According to PBEsol, Ni2Au2Sn3 (space group Amm2, #38) has a lowest zone-center optical phonon frequency (negative if imaginary) of 18.62 cm^-1.
According to PET-OMat-S (machine-learned potential), KRbCd2Ru2Cl12 (space group C2) has a lowest zone-center optical phonon frequency (negative if imaginary) of 21.87 cm^-1.
According to optPBE-vdW, C18H10Cl2N2O4 (space group P2_1/c, #14) has a lowest zone-center optical phonon frequency (negative if imaginary) of 20.31 cm^-1.
At the PET-OMat-S (machine-learned potential) level, Mn6CoPtNi4 (space group Amm2, #38) shows a lowest zone-center optical phonon frequency (negative if imaginary) of 101.9 cm^-1.
At the PET-OMAD-S (machine-learned potential) level, SrAuPb2Ge (space group I4mm) shows a lowest zone-center optical phonon frequency (negative if imaginary) of 39.15 cm^-1.
According to rVV10, Si2H7N3O2 (space group P-1, #2) has a lowest zone-center optical phonon frequency (negative if imaginary) of 30.75 cm^-1.
According to MACE-MPA-0 (machine-learned potential), Ti3Mn2Pd (space group P4/mmm, #123) has a lowest zone-center optical phonon frequency (negative if imaginary) of 85.79 cm^-1.
According to PET-MAD-S 1.6 (machine-learned potential), SrPbH6 (space group R-3, #148) has a lowest zone-center optical phonon frequency (negative if imaginary) of 99.77 cm^-1.
At the SevenNet-0 (machine-learned potential) level, K2CP2 (space group I4/mmm, #139) shows a lowest zone-center optical phonon frequency (negative if imaginary) of 60.29 cm^-1.
At the WC level, Pd3CuO (space group Pm-3m, #221) shows a lowest zone-center optical phonon frequency (negative if imaginary) of 98.90 cm^-1.
According to PET-OMat-S (machine-learned potential), Sc2CrIr9 (space group P4/mmm, #123) has a lowest zone-center optical phonon frequency (negative if imaginary) of 65.66 cm^-1.
At the MACE-MPA-0 (machine-learned potential) level, TiHf2TaO8 (space group C222) (remark: not the ground state) shows a lowest zone-center optical phonon frequency (negative if imaginary) of 69.51 cm^-1.